Task: estimate the ωB97X-D3(BJ) result for gaseous SnF2(NH2) (name: amidodifluorotin).
Answer: Sn-F distance (center to ligand) 1.924 Å, Sn-N distance 2.035 Å, F-Sn-F angle 104 degrees and F-Sn-N angle 104 degrees

Task: estimate the ωB97X-D3(BJ) result for gaseous SnF2Br2⁻ (doublet, anion of: dibromodifluorotin).
Answer: Sn-F distance (center to ligand) 1.952 Å, Sn-Br distance (center to ligand) 2.644 Å, Br-Sn-Br angle 154 degrees, smallest Br-Sn-F angle 98 degrees, largest Br-Sn-F angle 99 degrees and F-Sn-F angle 98 degrees